First-principles data

Task: estimate the r2SCAN result for monoclinic Sc2Zr3Si4 (P2_1/c).
Answer: theoretical density 4.75 g/cm3, ΔE vs. competing phases 54 meV atom⁻¹, cohesion energy 5.73 eV per atom and D(EF) 0.77 per eV per atom

Q: What does r2SCAN give for hexagonal Rb3CoS3 (P6_3/m)?
A: The mean atomic volume is 36.0 Å3/atom.

Q: What does r2SCAN give for tetragonal gadolinium oxyhydroxide?
A: The E_f is -2.79 eV per atom.

Task: estimate the r2SCAN result for monoclinic Na3BN2 (C2/m).
Answer: E_f -0.61 eV per atom